Calculated properties

Formula & Space group & Case & Theory & Remark & Result & observed \\
\hline
GeN$_{4}$Si$_{2}$ & Imma, orthorhombic & - & rSCAN & doubtful: it includes the strain energy of another functional's geometry & enthalpy of formation -0.7 eV atom⁻¹ & - \\
(001) rutile O$_{2}$Sn surface & - & d$_{slab}$ = 6.4 Å & vdW-DF-cx & - & calculated band-gap energy 0.7 eV & bulk O2Sn (tetragonal, P42/mnm): band gap = 3.6 eV \\
C15 HfV2 & Fd-3m & - & PW91 & doubtful & DOS within ~0.4 eV of E$_{F}$ 1.913 states/eV per atom & - \\
F$_{2}$NbS & P4/mmm, tetragonal & scandium-on-niobium substitution (ScNb), sublattice concentration 1/8 & RPBE & doubtful & DOS within ~0.4 eV of E$_{F}$ 0.393 states/eV per atom & - \\
(010) Ge$_{2}$NiPt surface & P2$_{1}$/m, monoclinic & d$_{slab}$ = 5.4 Å & PBE & doubtful: it includes the strain energy of another functional's geometry & specific surface energy 1.3 J/m² & - \\
(111) L12 Fe$_{3}$Pd surface & - & d$_{slab}$ = 6.5 Å & WC & - & DOS within ~0.2 eV of E$_{F}$ 1.342 states/eV per atom; spin polarization near the Fermi level -72.74 %; maximum local spin moment 2.905 μB & - \\
Mo5Si3 & P63/mcm & Nb substituting for Mo (15-fold site), 1 in 20 & LAK & doubtful: it includes the strain energy of another functional's geometry & substitution energy -0.8 eV & - \\
(11-20) GdSb$_{2}$Y surface & R-3m, rhombohedral & d$_{slab}$ = 4.4 Å & r2SCAN+D3(BJ) & - & maximum local spin moment 7.082 μB & - \\